Q: What does WC give for the (010) surface of TiPtNiAl3 in Amm2 (3.9 Å film) (remark: doubtful: it includes the strain energy of another functional's geometry)?
A: The surface energy is 1.91 J/m².

Task: estimate the vdW-DF-cx result for BaSrHfTiO6 in Pmmm, #47.
Answer: calculated bandgap energy 2.36 eV